First-principles data

RPBE predicts that Mo at the Σ9 (114)[1-10] symmetric tilt boundary in body-centred cubic W (1.17 solute atoms/nm²) (remark: the same calculation in r2SCAN missed its lab check) has a segregation energy from its most stable site in bulk W (negative if bound) (most stable site) of -0.18 eV.